Computed values

1. C6H6N10O8 [P-1, #2]: r²SCAN+rVV10 C 2p PDOS per atom integrated over occupied states 2.2, DOS-weighted average of E − E_VBM over occupied C 2p states -5.31 eV, H 1s PDOS per atom integrated over occupied states 0.5, DOS-weighted average of E − E_VBM over occupied H 1s states -7.70 eV, O 2p PDOS per atom integrated over occupied states 4.4, DOS-weighted average of E − E_VBM over occupied O 2p states -3.70 eV
2. Mg14CrAl [Amm2, #38]: DFT (r2SCAN) Al quadrupolar coupling constant C_Q (absolute value) 1.40 MHz, maximum aluminum nuclear quadrupole resonance (NQR) frequency 0.410 MHz
3. La4InGa3 [R-3m, #166]: DFT (r2SCAN) Fermi-level density of states 0.47 per eV per atom
4. MgF2 [Pbcn]: DFT (r2SCAN) energy offset between the first and second valence bands 0.00 eV
5. Ca3Pt3Al8 [C2/m, #12]: DFT (r2SCAN) CIE L* 81, color coordinate a* -2, CIE b* 7, C*_ab 7
6. LaCoC2 [Amm2]: DFT (r2SCAN) La 5d PDOS per atom integrated over occupied states 1.9, centroid of the occupied La 5d PDOS (E_F = 0) -3.50 eV, La 4f PDOS per atom integrated over occupied states 0.2, centroid of the occupied La 4f PDOS (E_F = 0) -2.13 eV, Co 3d PDOS per atom integrated over occupied states 7.8, centroid of the occupied Co 3d PDOS (E_F = 0) -1.65 eV
7. Sr4Ag3Au [Pmm2, #25]: DFT (r2SCAN) CIE L* 80, color coordinate a* 2, CIE b* 1, C*_ab 2
8. hexagonal CoNiP [P-62m, #189]: DFT (r2SCAN) minimum Co–P interatomic distance 2.15 Å, minimum Ni–P interatomic distance 2.27 Å
9. TlBi2NiO6 [R3, #146]: r²SCAN+U magnetisation μ_0M 0.25 T
10. TiMnP [P-62m]: DFT (r2SCAN) (ρλ)_max (worst transport axis) 30.5 ×10⁻¹⁶ Ω m², current spin polarization -34 %
11. Y2Pd5Ge2 [P4/mmm, #123]: DFT (r2SCAN) Im ε_inter at ħω = 3 eV 9.7, Im ε_inter at ħω = 5 eV 7.0
12. (HBr)2(Se2Br2) [P1, #1]: r²SCAN + SOC r2SCAN gap with SOC 1.47 eV
13. VRuIrAl [F-43m, #216]: DFT (r2SCAN) magnitude of m_s(V) with SOC 1.00 μB, total spin magnetic moment with spin-orbit coupling 1.00 μB per formula unit
14. Ti5MnSb2 [I4/mcm]: DFT (r2SCAN) mean Bader atomic volume of titanium 12.6 Å3, mean Bader atomic volume of manganese 19.6 Å3, mean Bader atomic volume of antimony 29.4 Å3
15. BaZnIn2Sn [Imm2, #44]: DFT (r2SCAN) ħω_p 3.76 eV, rms band velocity at the Fermi level 7.58 ×10⁵ m/s, resistivity–mean free path product (ρλ) 28.6 ×10⁻¹⁶ Ω m², minimum unscreened plasma frequency 2.34 eV, highest plasma frequency ω_p in any direction 4.54 eV, resistivity–mean free path product along the best axis 20.5 ×10⁻¹⁶ Ω m²
16. Au3SnP7 [P2_1/m, #11]: DFT (r2SCAN) mean atoms-in-molecules (AIM) charge on Au -0.21 e, mean atoms-in-molecules (AIM) charge on Sn 0.99 e, mean atoms-in-molecules (AIM) charge on P -0.05 e